{"formula": "ZnInGaO4 (indium gallium zinc oxide)", "sg": "R3m", "case": "Gd_In", "xc": "DD-RSH-CAM", "remark": "this charge state isn't settled", "distance from the Gd atom to its nearest neighbour, O (charge +2) [Å]": 2.18, "displacement of the Gd atom from the lattice site (charge +2) [Å]": 0.37}